r²SCAN run on C36 Laves phase Cr2Ti finished: partial DOS of Ti 3d states at EF per eV and Ti atom = 0.31, partial DOS of Cr 3d states at EF per eV and Cr atom = 0.54
r²SCAN run on perovskite CaO3Os finished: partial DOS of Ca 3d states at EF per eV and Ca atom = 0.032, partial DOS of Os 5d states at EF per eV and Os atom = 1.01, partial DOS of O 2p states at EF per eV and O atom = 0.14
r²SCAN run on Pd2Au3Al2 in C2/m finished: partial DOS of Pd 4d states at EF per eV and Pd atom = 0.17, partial DOS of Au 5d states at EF per eV and Au atom = 0.076, partial DOS of Al 3p states at EF per eV and Al atom = 0.31
r²SCAN run on B4CaNi4 in P4_2/n, #86 finished: partial DOS of Ca 3d states at EF per eV and Ca atom = 0.27, partial DOS of Ni 3d states at EF per eV and Ni atom = 0.55, partial DOS of B 2p states at EF per eV and B atom = 0.29
r²SCAN run on Ga4Ge2In3 in P-62m, #189 finished: partial DOS of In 5s states at EF per eV and In atom = 0.13, partial DOS of In 5p states at EF per eV and In atom = 0.16, partial DOS of Ga 4s states at EF per eV and Ga atom = 0.098, partial DOS of Ga 4p states at EF per eV and Ga atom = 0.20, partial DOS of Ge 4s states at EF per eV and Ge atom = 0.054, partial DOS of Ge 4p states at EF per eV and Ge atom = 0.30
r²SCAN run on GeHfTi in I4/mmm, #139 finished: partial DOS of Hf 5d states at EF per eV and Hf atom = 0.61, partial DOS of Ti 3d states at EF per eV and Ti atom = 0.76, partial DOS of Ge 4s states at EF per eV and Ge atom = 0.007, partial DOS of Ge 4p states at EF per eV and Ge atom = 0.10
r²SCAN run on Ca3Pt4Sc in P4/mmm, #123 finished: partial DOS of Ca 3d states at EF per eV and Ca atom = 0.20, partial DOS of Sc 3d states at EF per eV and Sc atom = 0.64, partial DOS of Pt 5d states at EF per eV and Pt atom = 0.18
r²SCAN run on AsCuPdSbSr in P4/nmm, #129 finished: partial DOS of As 4p states at EF per eV and As atom = 0.35
r²SCAN run on NbGeSb in P4/nmm finished: partial DOS of Nb 4d states at EF per eV and Nb atom = 0.47, partial DOS of Ge 4s states at EF per eV and Ge atom = 0.017, partial DOS of Ge 4p states at EF per eV and Ge atom = 0.069, partial DOS of Sb 5s states at EF per eV and Sb atom = 0.008, partial DOS of Sb 5p states at EF per eV and Sb atom = 0.11
r²SCAN run on Ba3GaPt3 in C2/m, #12 finished: partial DOS of Ba 5d states at EF per eV and Ba atom = 0.37, partial DOS of Pt 5d states at EF per eV and Pt atom = 0.13, partial DOS of Ga 4s states at EF per eV and Ga atom = 0.079, partial DOS of Ga 4p states at EF per eV and Ga atom = 0.55
r²SCAN run on Ag6GeO4(SeO4) in I41/amd finished: partial DOS of Ag 4d states at EF per eV and Ag atom = 0.034, partial DOS of Ge 4s states at EF per eV and Ge atom = 0.003, partial DOS of Ge 4p states at EF per eV and Ge atom = 0.00, partial DOS of Se 4p states at EF per eV and Se atom = 0.00, partial DOS of O 2p states at EF per eV and O atom = 0.023
r²SCAN run on Ca3Mg4Ge4 in Immm finished: partial DOS of Ca 3d states at EF per eV and Ca atom = 0.14, partial DOS of Ge 4s states at EF per eV and Ge atom = 0.014, partial DOS of Ge 4p states at EF per eV and Ge atom = 0.14